First-principles data

Hg2Mg2SSe3 in P3m1, no. 156, -3% biaxial strain in the (10-10) plane by PET-OMAD-S (machine-learned potential) => E(ε) − E(0) 9.034 meV/atom, avg. in-plane stress (+ = tension) -1.824 GPa